DFT results

formula & space group & system & functional & remark & result & observed \\
\hline
sapphire (Al$_{2}$O$_{3}$) & - & temperature: 300 & Boltzmann equation in PET-MAD, on a structure that the potential relaxed and DFT didn't & - & coherence fraction κ$_{C}$/κ$_{L}$ at 300 K (MLIP, BTE) 2.29 %; fraction of the scattering of heat-carrying phonons arising from four-phonon (4ph) processes at 300 K in a Boltzmann transport calculation with a machine learning interatomic potential (MLIP) 3.9 %; phonon mean-free-path at a normalised accumulated thermal conductivity of 0.5 at 300 K (Peierls–Boltzmann equation, ML interatomic potential) 38.4 nm; lattice thermal conductivity along the a axis at 300 K from the Boltzmann transport equation with a machine learning interatomic potential 29.96 W/m-K; lattice thermal conductivity along the b axis at 300 K from the Boltzmann transport equation with a machine-learning potential 29.96 W/m-K; lattice contribution to the c-axis thermal conductivity at 300 K from Boltzmann transport theory with a machine learning potential (MLP) 33.92 W/m-K & thermal conductivity 0.3 W/(cm K) (corundum, in the basal plane, 298 K), thermal conductivity 35 W/(m K) (sapphire, single crystal, along c, 311 K, high vacuum apparatus) \\
triclinic Rb$_{12}$AgU$_{5}$Br$_{36}$ & P-1, #2 & - & r2SCAN+U & the magnetic order is undecided & magnetic moment per atom 0.1 μB per atom & - \\
trigonal MoAs$_{2}$Te$_{2}$ & P3m1, #156 & - & G0W0 with spin-orbit coupling & - & calculated band gap 0.9 eV & - \\
K2Nb2MoO6 & Amm2 & - & DFT-r2SCAN & - & average volume per atom 13 Å3/atom & - \\
triclinic Rb$_{7}$Pb$_{4}$O$_{12}$ & P-1, #2 & - & DFT-HSE06 & - & calculated band gap 1.1 eV & - \\
orthorhombic CdTe & Pbca, #61 & - & r2SCAN+rVV10 & - & modulus of rigidity (G) 11 GPa; elastic modulus 25 GPa & CdTe (F-43m): shear modulus 14.2 GPa; CdTe (cubic, F-43m): Young's modulus 36.52 GPa \\
hexagonal Cr$_{3}$GeC$_{6}$Te$_{2}$ & P-6m2, #187 & - & DFT-r2SCAN & the magnetic order is undecided & magnetic moment per atom 0.4 μB per atom & - \\
Sr5NiCu4 & Cmcm & - & DFT-r2SCAN & - & density ρ 4.49 g/cm3; decomposition energy (negative if stable) 53 meV per atom; cohesive energy E$_{c}$ 2.94 eV per atom; total DOS at the Fermi energy 0.51 per eV per atom & - \\
orthorhombic ZrGe & Cmcm, #63 & - & DFT-r2SCAN & - & bulk modulus 131 GPa & - \\
TiGeTe & P4/nmm & - & DFT-r2SCAN & - & density ρ 6.32 g/cm3; decomposition energy (negative if stable) 14 meV per atom; cohesive energy E$_{c}$ 4.23 eV per atom; total DOS at the Fermi energy 0.30 per eV per atom & - \\
tetragonal Ba$_{2}$La$_{2}$ThSb$_{3}$S$_{2}$ & I4/mmm, #139 & - & r2SCAN+rVV10 & - & magnetic moment per atom 0.0 μB per atom & - \\
pseudobrookite-type Ga$_{2}$TiO$_{5}$ & - & - & DFT-HSE06 & - & average volume per atom 11 Å3/atom & - \\